Ho5Ir4Si10 in P4/mbm, 193Ir Mössbauer spectrum | r2SCAN | quadrupole splitting (Ir) -1.31 mm/s | field gradient Vzz (Ir) -8.02 ×10²¹ V/m² | field gradient's asymmetry (Ir) 0.61
Sr2Rh3IrSn4 in P-4m2, 193Ir Mössbauer spectrum | r2SCAN | quadrupole splitting (Ir) 1.11 mm/s | field gradient Vzz (Ir) 7.17 ×10²¹ V/m² | field gradient's asymmetry (Ir) 0.00